Calculated properties

formula; space group; theory; energy of mixing from Sn2Ge3SiN8 and Hf2Ge3SiN8 in the Pm structure [meV/atom]
monoclinic HfSnGe3SiN8; No. 6; PBE; 2.188